Calculated properties

baddeleyite-type hafnium oxide, Mg_Hf-Mg_Hf, charge -2, atom: O with 1 O at 1.49 Å, 1 Mg at 2.04 Å and 1 Hf at 2.20 Å, 2.0 Å from the defect / r²SCAN / ground-state Bader charge of O -0.73 e / Δq_Bader(O) relative to the pristine bulk 0.56 e
polar orthorhombic (Pca21) HfO2 with Al on 6.25% of the cation sites and H on 3.12% of the anion sites, stress-free, one quasi-random Hf30Al2O62H2 cell / r²SCAN (remark: not checked against measurements) / theoretical VBM–CBM gap (counting any defect levels) 4.7 eV
a free-standing (111) film of 5 cation layers cut from cubic (Fm-3m) ZrO2, with 1 HF taken up on each face per 45 Å² cell / PBEsol on r²SCAN+rVV10 geometries (remark: not checked against measurements; the film left that phase as it relaxed, and what it became depends on the search) / slab energy in excess of the bulk crystal and free HF at 0 K, divided by the total area of both surfaces 0.169 J/m² / E_rel w.r.t. monoclinic P21/c bulk and HF(g) at 0 K 190.4 meV per cation
formation of CH2CHCH2* and H* from CH3CHCH2* on the Al/Co-terminated CoAl(110) slab with AlCl preadsorbed at a surface density of 6.6 nm⁻², simulation cell of 0.91 nm² in the surface plane / rev-vdW-DF2 (remark: not checked against measurements; an adsorbed state may be short-lived) / reaction energy relative to isolated adsorbed species, without coadsorbate interactions 0.45 eV
molybdenum (Im-3m, cubic), brittle cleavage along a (100) sheet of Ge solutes occupying Mo lattice sites, Ge coverage 2.52 atoms nm⁻² or 1 per 4 primitive 1×1 cells, no net cell charge, cleavage through a 1.58 Å interlayer gap / r²SCAN (remark: r2SCAN probably overstates the clean faces' magnetism) / energy per unit area to pull the two half-crystals rigidly apart by 2.2 Å 5.695 J/m² / decohesion energy for complete rigid separation 6.673 J/m²
product complex of the gas-phase ligand exchange ScCp2Cl + GeH4 → ScHCp2 + GeH3Cl, 2S+1 = 1 / ωB97X-D3(BJ) / Sc-Cl bond length (bond that breaks during the reaction) 4.63 Å / MBO(Sc–Cl) for the bond broken during the reaction 0.06 / Ge-H bond length (bond that breaks during the reaction) 1.82 Å / MBO(Ge–H) for the bond broken during the reaction 0.39 / Sc-H bond distance (bond that forms during the reaction) 1.90 Å / bond order (Mayer) of the Sc–H bond formed on going from reactants to products 0.53
zincblende zinc sulfide, point defect Ni_i, ground-state configuration along the migration path / GGA-PBEsol (remark: not checked against measurements) / relaxation volume in charge state 0 6.3 Å^3
trinickel silicide (Pm-3m, cubic), point defect Ti_Si / r²SCAN / q_Bader(Ti) 1.44 e / magnetic moment on the Ti atom 0.03 Bohr magnetons / Ω_rel 3.9 Å^3 / shortest titanium-nickel distance 2.49 Å